DFT results

| crystal | symmetry | functional | mean interband ε2 from 800 to 2500 nm |
|---|---|---|---|
| NiRh3Se8 | C2/m | r2SCAN+rVV10 | 32 |
| SrFeSn3 | I4mm | r²SCAN | 33 |
| GePd9Zr2 | P4/mmm | r²SCAN | 33 |
| MoS3Ti | P21/m | r²SCAN | 20 |
| IrLaMgSi2 | I-4m2 | r²SCAN | 32 |
| PSbSc4Te2 | P2/m | r²SCAN | 7.6 |
| Ga2InRh2 | P4/mbm | r²SCAN | 25 |
| Y3IrPt2Sn3 | P-62m | r²SCAN | 12 |
| AgSe4Sn3 | Cmmm | r2SCAN+rVV10 | 13 |
| Y3HfAl8 | R3m | r²SCAN | 31 |
| Ca3Ir2Si3 | Cmcm | r²SCAN | 31 |
| AlCoPt2 | I4/mmm | r²SCAN | 23 |
| BrEu4HN2 | R-3m | r²SCAN | 8.8 |
| Sr2AgAu4Ge3 | P-4m2 | r²SCAN | 26 |
| CFePtY2 | P4/mmm | r²SCAN | 22 |
| AgBiEu | P63/mmc | r2SCAN+rVV10 | 11 |